Computed values

Within r2SCAN+rVV10, Ba3Pd4Bi4 (Immm) is found to have a net magnetization of 0.0 μ_B/atom.
Within DFT-r2SCAN, Ce2Ga3Sn3 (Pmmm) is found to have a net magnetization of 0.0 μ_B/atom.